Computed values

1. SiI₂ on Cu(111): rev-vdW-DF2 (remark: some starts fell apart, so it may be short-lived) ZPE change on adsorption 0.02 eV, Bader charge on the adsorbate (net) 0.02 e, ΔΦ_ads at an area of 0.9 nm² per adsorbate -0.09 eV, highest unscaled harmonic adsorbate frequency ω_max 390 cm^-1
2. a-InGaZnO (In:Ga:Zn = 4:2:3), In atom (with a share of the trapped electrons; neighbours O at 2.16, 2.18, 2.24, 2.25 and 2.28 Å; nearest metal In at 2.80 Å; 4.8 Å from the defect) at interstitial H (charge -1; as a hydroxyl; nearest metals In at 2.6 Å, In at 2.7 Å, In at 2.8 Å, In at 2.8 Å and Zn at 3.1 Å): LAK on r2SCAN geometries (remark: such values missed their lab check, which had only other elements; a learned potential made the glass; it may ionize in a larger cell; metals trap two of the electrons, and in HSE06 such forms are almost never as stable as charge +1; includes a lasting rearrangement of the glass) C_Q(¹¹⁵In) -136 MHz, quadrupole asymmetry parameter η 0.39
3. amorphous WO3 with 4.1 OH per nm² (a model of tungsten's native oxide) versus amorphous SiO2 with 4.1 OH per nm², initial uptake of MoOF4 with no inhibitor, precursor at 10 Pa: transition-state theory on rev-vdW-DF2//r2SCAN+rVV10 (no better than guessing on published processes) (remark: this method missed its lab check on sticking probabilities; first steps on ideal surfaces, not a film's selectivity; one patch of a glass that a learned potential made; the slab has a lower form; this approach missed its lab check on selectivity; uptake on oxidised W may be too high) log10 of the uptake rate ratio, surface-oxidized W versus SiO₂, 250 °C -0.6, log10 of the uptake rate ratio, surface-oxidized W versus SiO₂, 400 °C -0.1, log10 of the uptake rate ratio, surface-oxidized W versus SiO₂, 550 °C 0.2
4. gaseous CdBr2⁻, doublet, anion of: cadmium dibromide: ωB97X-D3(BJ) ω_harm (mode 1 of 3, numbered by increasing wavenumber) 49 cm^-1, ω_harm (mode 2 of 3, numbered by increasing wavenumber) 170 cm^-1, ω_harm (mode 3 of 3, numbered by increasing wavenumber) 192 cm^-1